{"compound": "a-InGaZnO4 (cooling rate 3 K/ps)", "system": "Ga atom (bonded to 4 O; 3.43 Å from the defect) at an O vacancy holding one H (charge +1; as H on metal; the missing O was bonded to 2 In and 1 Ga; nearest metals Ga at 1.8 Å, In at 2.0 Å, In at 2.4 Å, Zn at 3.2 Å and Zn at 3.3 Å)", "method": "r²SCAN", "remark": "not checked against measurements; a learned potential made the glass; without the cell's charged background, about 0.2 eV higher per unit of positive charge; with the core hole its sign may differ", "initial-state Ga 1s binding-energy shift (relative to its element's mean in the defect-free film) [eV]": 0.43, "initial-state Ga 1s binding-energy shift (relative to the same atom without the defect) [eV]": 0.18}